DFT results

According to r2SCAN (on a learned potential's structures, which DFT didn't relax again where its forces were small, with any size correction from that potential's own relaxations), rock-salt NaF (ion: Na, by: vacancy, directions: 1) has a Na migration energy Em (vacancy mechanism) of 0.83 eV.